{"formula": "N/Ti-terminated TiN(100) with additional N adatoms on top", "case": "lateral cell area: 1.07 nm²", "xc": "optB88-vdW//rev-vdW-DF2", "remark": "not checked against measurements; the surface itself rearranges", "mean reaction energy per adsorbate for forming the adlayer from N2(g), at 3.7 nm⁻² [eV]": 0.96, "mean reaction energy per adsorbate for forming the adlayer from N2(g), at 5.6 nm⁻² [eV]": 1.03, "mean reaction energy per adsorbate for forming the adlayer from N2(g), at 7.5 nm⁻² [eV]": 1.08, "mean reaction energy per adsorbate for forming the adlayer from N2(g), at 9.3 nm⁻² [eV]": 1.09, "mean reaction energy per adsorbate for forming the adlayer from N2(g), at 11.2 nm⁻² [eV]": 1.11}
{"formula": "amorphous InGaZnO_x (In/Ga/Zn molar ratio 4/1/1)", "case": "In atom (with a share of the trapped electrons; neighbours O at 2.11, 2.15, 2.17 and 2.31 Å; nearest metal In at 2.97 Å; 2.84 Å from the defect) at interstitial H (charge -1; as a hydroxyl; nearest metals In at 2.4 Å, Zn at 2.6 Å, In at 2.8 Å, In at 2.8 Å and In at 3.1 Å)", "xc": "r²SCAN", "remark": "not checked against measurements; a learned potential made the glass; metals trap two of the electrons, and in HSE06 such forms are almost never as stable as charge +1; includes a lasting rearrangement of the glass; without the cell's charged background, about 0.2 eV higher per unit of positive charge; with the core hole its sign may differ", "In 1s binding energy shift in the initial-state approximation, relative to the In mean in the pristine film [eV]": 0.12, "change in the atom's initial-state In 1s binding energy on introducing the defect [eV]": 0.02}